With RPBE, we obtain for C on a Si site at the Σ5 (210)[001] symmetric tilt grain boundary of CaF2-type NiSi2 (solute coverage of one atom per 1.30 nm²) (remark: not checked against measurements; the cut leaves faces that lie above the crystal's plain ones) a change in ideal work of separation per segregant atom, Rice-Wang thermodynamic model, segregant remaining at its as-fractured site (negative if embrittling) of 0.83 eV.

With PBEsol, we obtain for copper impurity at the (11-24)[1-100] symmetric tilt boundary in hexagonal close-packed ruthenium (solute coverage of one atom per 0.65 nm²) (remark: only its sign in r2SCAN was checked against measurements) a Rice-Wang change in work of separation per solute atom, solute at its most stable site on either fracture surface (negative if embrittling) of -1.08 eV.

Calculations on interstitial F at the coincidence interface of Si-terminated NiSi2(111) with Ti-terminated TiN(111) (one solute per 0.88 nm² of interface, lattice-matched at 7:12 surface cells with a 10.9° twist, mismatch strain of -2.8% and -2.8% taken up by TiN) with PBEsol (remark: the same calculation in r2SCAN missed its lab check; an idealized interface, with no sites tried inside the TiN; the conductor would break within itself first) yield a Δ(2γ_int) per solute atom in the Rice-Wang model, solute on the NiSi2 fracture surface (negative = embrittling) of -1.57 eV.

With PBEsol, we obtain for C_Si at the Σ3 (112)[1-10] STGB in fluorite-structured CoSi2 (solute coverage of one atom per 1.04 nm²) (remark: not checked against measurements; the fracture surfaces are metastable) a change in ideal work of separation per segregant atom, Rice-Wang thermodynamic model, segregant remaining at its as-fractured site (negative if embrittling) of -0.46 eV.

Calculations on Zn at the Cu(111)/TaN(0001) coincidence interface with Ta-terminated WC-type TaN (one solute per 0.66 nm² of interface, lattice-matched at 4:3 surface cells with a 30° twist, mismatch strain of -0.6% and -0.6% taken up by TaN) with PBEsol (remark: the same calculation in r2SCAN missed its lab check; an idealized interface, with no sites tried inside the TaN; the conductor would break within itself first) yield a solute-induced change in the work of separation per solute atom in the Rice-Wang model, solute on the Cu side after fracture (negative = embrittling) of -0.23 eV.

With PBEsol, we obtain for Ta at the coincidence interface of Mo(110) with Si-terminated 3C-SiC(111) (one solute atom per 0.84 nm², matched at 6:5 surface cells, rotated by 19.5°, SiC strained by 2.3% and 0.2%) (remark: the same calculation in r2SCAN missed its lab check; an idealized interface, with no sites tried inside the SiC; includes a transfer of charge that parted faces wouldn't have) a Δ(2γ_int) per solute atom in the Rice-Wang model, solute on the SiC fracture surface (negative = embrittling) of 2.76 eV.

Calculations on Ni impurity at the bcc-Mo Σ19(116)[1-10] STGB (solute coverage of one atom per 0.61 nm²) with PBEsol (remark: only its sign in r2SCAN was checked against measurements) yield a change in ideal work of separation per segregant atom, Rice-Wang thermodynamic model, segregant remaining at its as-fractured site (negative if embrittling) of 0.12 eV.

With rev-vdW-DF2, we obtain for S substituting for Al at the coincidence interface of Al-terminated θ-CuAl2(001) with two sheets of graphene (one solute atom per 1.08 nm², matched at 3:20 surface cells, rotated by 15°, graphene strained by 3.5% and -0.4%) (remark: the same calculation in r2SCAN missed its lab check; an idealized interface, with no sites tried inside the graphene) a W_sep(with solute) − W_sep(clean) per solute atom (Rice-Wang, solute on the graphene fracture surface) of 3.89 eV.

With RPBE, we obtain for interstitial hydrogen at the Σ3 (112)[1-10] symmetric tilt GB in IrAl (CsCl structure type) (solute coverage of one atom per 0.88 nm²) (remark: not checked against measurements) a change in ideal work of separation per segregant atom, Rice-Wang thermodynamic model, segregant remaining at its as-fractured site (negative if embrittling) of -1.16 eV.

With r²SCAN, we obtain for H at the coincidence interface of Cu(111) with β-Si3N4(0001) (one solute atom per 0.50 nm², matched at 9:1 surface cells, rotated by 0°, Si3N4 strained by -0.3% and -0.3%) (remark: this method missed its lab check; an idealized interface, with no sites tried inside the Si3N4; the fracture surfaces are metastable; the conductor would break within itself first) a solute-induced change in the work of separation per solute atom in the Rice-Wang model, solute on the Cu side after fracture (negative = embrittling) of -0.52 eV and a work of separation with solute minus that without, per area (solute on the Cu side of the fracture) of -0.17 J/m^2.

Calculations on indium at the coincidence-lattice interface of copper (111) with the nitrogen-terminated (111) face of TiN (one solute per 0.66 nm² of interface, lattice-matched at 4:3 surface cells with a 30° twist, mismatch strain of -2.4% and -2.4% taken up by TiN) with RPBE (remark: the same calculation in r2SCAN missed its lab check; an idealized interface, with no sites tried inside the TiN) yield a solute-induced change in the work of separation per solute atom in the Rice-Wang model, solute on the Cu side after fracture (negative = embrittling) of -0.96 eV.

With PBEsol, we obtain for interstitial F at the coincidence interface of B20 CoSi(001) with N-terminated TiN(111) (one solute per 1.15 nm² of interface, lattice-matched at 6:15 surface cells with a 0° twist, mismatch strain of 1.5% and -2.4% taken up by TiN) (remark: the same calculation in r2SCAN missed its lab check; an idealized interface, with no sites tried inside the TiN; the interface was relaxed in a higher electronic state) a Δ(2γ_int) per solute atom in the Rice-Wang model, solute on the CoSi fracture surface (negative = embrittling) of -3.13 eV.

Calculations on Co segregant at the Ti-terminated Ru(0001)/TiN(111) coincidence interface (one solute per 1.01 nm² of interface, lattice-matched at 16:13 surface cells with a 13.9° twist, mismatch strain of 0.3% and 0.3% taken up by TiN) with RPBE (remark: the same calculation in r2SCAN missed its lab check; an idealized interface, with no sites tried inside the TiN; the conductor would break within itself first) yield a solute-induced change in the work of separation per solute atom in the Rice-Wang model, solute on the Ru side after fracture (negative = embrittling) of 0.15 eV.

With PBEsol, we obtain for Ti substituting for Ni at the Σ3 (111)[1-10] symmetric tilt grain boundary in CsCl-type NiAl (one solute atom per 0.57 nm²) (remark: not checked against measurements) a Rice-Wang change in work of separation per solute atom, solute at its most stable site on either fracture surface (negative if embrittling) of -0.66 eV.

Calculations on S substituting for Si at the coincidence interface of tetragonal MoSi2(110) with N-terminated WC-type TaN(0001) (one solute atom per 0.71 nm², matched at 4:9 surface cells, rotated by 0.1°, TaN strained by 2.8% and 2.5%) with PBEsol (remark: the same calculation in r2SCAN missed its lab check; an idealized interface, with no sites tried inside the TaN; the fracture surfaces are metastable) yield a Δ(2γ_int) per solute atom in the Rice-Wang model, solute on the MoSi2 fracture surface (negative = embrittling) of -2.83 eV.

With r²SCAN, we obtain for S at the coincidence interface of Cu(111) with Si-terminated 3C-SiC(111) (one solute atom per 0.72 nm², matched at 13:9 surface cells, rotated by 13.9°, SiC strained by -1.4% and -1.4%) (remark: this method missed its lab check; an idealized interface, with no sites tried inside the SiC; the conductor would break within itself first; includes a transfer of charge that parted faces wouldn't have) a Δ(2γ_int) per solute atom in the Rice-Wang model, solute on the SiC fracture surface (negative = embrittling) of -2.19 eV and a shift in the work of separation per unit interface area due to segregation, for cleavage leaving the solute on SiC of -0.49 J/m^2.

Calculations on B-segregated Mo(110)/Ru(0001) coincidence interface (one solute per 1.05 nm² of interface, lattice-matched at 15:16 surface cells with a 24.7° twist, mismatch strain of 3% and 0.9% taken up by Ru) with RPBE (remark: the same calculation in r2SCAN missed its lab check; an idealized interface, with no sites tried inside the Ru) yield a solute-induced change in the work of separation per solute atom in the Rice-Wang model, solute on the Ru side after fracture (negative = embrittling) of -0.01 eV.

With PBEsol, we obtain for W_Ni at the (110) twin boundary of MnP-type NiSi (solute coverage of one atom per 0.68 nm²) (remark: not checked against measurements; the fracture surfaces are metastable) a Rice-Wang change in work of separation per solute atom, solute at its most stable site on either fracture surface (negative if embrittling) of 0.01 eV.

Calculations on Cl-for-Ru substitution at the Σ5 (210)[001] symmetric tilt grain boundary in RuAl of CsCl type (solute coverage of one atom per 1.19 nm²) with r²SCAN (remark: not checked against measurements; the host has moments that may be an artifact) yield a change in ideal work of separation per segregant atom, Rice-Wang thermodynamic model, segregant remaining at its as-fractured site (negative if embrittling) of -2.49 eV, an areal change in separation energy caused by the solute, with no solute rearrangement to other sites on the fracture surface of -0.33 J/m^2 and a surface segregation energy from a substitutional site in bulk RuAl, solute left at its as-cleaved site (negative if bound) of -3.87 eV.

With rev-vdW-DF2, we obtain for Ag at the coherently matched interface of an h-BN bilayer with Cu(111) (one solute per 0.66 nm² of interface, lattice-matched at 1:1 surface cells with a 0° twist, mismatch strain of 0.7% and 0.7% taken up by BN) (remark: the same calculation in r2SCAN missed its lab check; an idealized interface, with no sites tried inside the BN) a solute-induced change in the work of separation per solute atom in the Rice-Wang model, solute on the Cu side after fracture (negative = embrittling) of -0.05 eV.

Calculations on S-doped Σ9 (221)[1-10] symmetric tilt grain boundary of fcc Ag (solute coverage of one atom per 0.76 nm²) with PBEsol (remark: only its sign in r2SCAN was checked against measurements) yield a change in ideal work of separation per segregant atom, Rice-Wang thermodynamic model, segregant remaining at its as-fractured site (negative if embrittling) of -0.75 eV.

Calculations on an interstitial N atom at the Σ5 (210)[001] symmetric tilt boundary of L1₂ Al3Sc (solute coverage of one atom per 1.12 nm²) with PBEsol (remark: not checked against measurements) yield a change in ideal work of separation per segregant atom, Rice-Wang thermodynamic model, segregant remaining at its as-fractured site (negative if embrittling) of -0.07 eV.

With r²SCAN, we obtain for Co at the coincidence interface of Cu(111) with Ru(0001) (one solute atom per 0.72 nm², matched at 13:12 surface cells, rotated by 16.1°, Ru strained by -2.7% and -2.7%) (remark: this method missed its lab check; an idealized interface, with no sites tried inside the Ru; the conductor would break within itself first) a solute-induced change in the work of separation per solute atom in the Rice-Wang model, solute on the Ru side after fracture (negative = embrittling) of 0.69 eV and a work of separation with solute minus that without, per area (solute on the Ru side of the fracture) of 0.15 J/m^2.

Calculations on Al at the metal/ceramic-type coincidence boundary joining Ir(111) to the Si-terminated (111) face of 3C-SiC (one solute per 0.77 nm² of interface, lattice-matched at 4:3 surface cells with a 30° twist, mismatch strain of 1.9% and 1.9% taken up by SiC) with PBEsol (remark: the same calculation in r2SCAN missed its lab check; an idealized interface, with no sites tried inside the SiC; the conductor would break within itself first; includes a transfer of charge that parted faces wouldn't have) yield a Δ(2γ_int) per solute atom in the Rice-Wang model, solute on the SiC fracture surface (negative = embrittling) of 0.23 eV.

Calculations on interstitial C at the coincidence interface of C54 TiSi2(001) with two sheets of graphene (one solute atom per 0.59 nm², matched at 1:4 surface cells, rotated by 0.1°, graphene strained by -2.8% and -3.4%, with a the shortest axis and c the longest) with RPBE+D4 (remark: the same calculation in r2SCAN missed its lab check; an idealized interface, with no sites tried inside the graphene) yield a Δ(2γ_int) per solute atom in the Rice-Wang model, solute on the TiSi2 fracture surface (negative = embrittling) of -0.23 eV.

Calculations on Co at the Rh(111)/TaN(0001) coincidence interface with Ta-terminated WC-type TaN (one solute per 1.00 nm² of interface, lattice-matched at 16:13 surface cells with a 13.9° twist, mismatch strain of 1.5% and 1.5% taken up by TaN) with PBEsol (remark: the same calculation in r2SCAN missed its lab check; an idealized interface, with no sites tried inside the TaN; the conductor would break within itself first) yield a Δ(2γ_int) per solute atom in the Rice-Wang model, solute on the TaN fracture surface (negative = embrittling) of 0.14 eV.

With PBEsol, we obtain for Zn at the coincidence interface of Rh(111) with β-Si3N4(0001) (one solute atom per 1.56 nm², matched at 25:3 surface cells, rotated by 30°, Si3N4 strained by 2% and 2%) (remark: the same calculation in r2SCAN missed its lab check; an idealized interface, with no sites tried inside the Si3N4; includes a transfer of charge that parted faces wouldn't have) a Δ(2γ_int) per solute atom in the Rice-Wang model, solute on the Si3N4 fracture surface (negative = embrittling) of 0.94 eV.

With r²SCAN, we obtain for S substituting for Co at the coincidence interface of Si-terminated CoSi2(111) with bcc Ta(110) (one solute per 1.22 nm² of interface, lattice-matched at 5:8 surface cells with a 24.7° twist, mismatch strain of 0.5% and -1.5% taken up by Ta) (remark: this method missed its lab check; an idealized interface, with no sites tried inside the Ta; the conductor would break within itself first) a solute-induced change in the work of separation per solute atom in the Rice-Wang model, solute on the Ta side after fracture (negative = embrittling) of -3.95 eV and a work of separation with solute minus that without, per area (solute on the Ta side of the fracture) of -0.52 J/m^2.

With r²SCAN, we obtain for Cu substituting for Si at the (112)[1-10] symmetric tilt grain boundary in C11b WSi2 (one solute atom per 0.82 nm²) (remark: not checked against measurements) a Rice-Wang change in work of separation per solute atom, solute at its most stable site on either fracture surface (negative if embrittling) of 0.74 eV, a change in work of separation per unit area (solute at its most stable site on either fracture surface) of 0.14 J/m^2 and a solute segregation energy to the free surface of WSi2, substitutional bulk reference, most favourable site on either fracture surface (negative favours segregation) of 0.23 eV.

With r²SCAN, we obtain for Sc at the coincidence interface of Al(111) with Ti-terminated TiN(111) (one solute atom per 0.90 nm², matched at 13:12 surface cells, rotated by 16.1°, TiN strained by -1.7% and -1.7%) (remark: this method missed its lab check; an idealized interface, with no sites tried inside the TiN; the fracture surfaces are metastable; the conductor would break within itself first) a solute-induced change in the work of separation per solute atom in the Rice-Wang model, solute on the Al side after fracture (negative = embrittling) of -0.48 eV and a work of separation with solute minus that without, per area (solute on the Al side of the fracture) of -0.09 J/m^2.

With RPBE, we obtain for S at the Σ5 (310)[001] symmetric tilt grain boundary in fcc Rh (one solute atom per 0.91 nm²) (remark: only its sign in r2SCAN was checked against measurements) a Rice-Wang change in work of separation per solute atom, solute at its most stable site on either fracture surface (negative if embrittling) of -2.08 eV.

Calculations on S-doped Σ9 (114)[1-10] symmetric tilt grain boundary of fcc Ir (solute coverage of one atom per 1.25 nm²) with PBEsol (remark: only its sign in r2SCAN was checked against measurements; the parted cell's thin grains changed as it relaxed) yield a change in ideal work of separation per segregant atom, Rice-Wang thermodynamic model, segregant remaining at its as-fractured site (negative if embrittling) of -3.20 eV.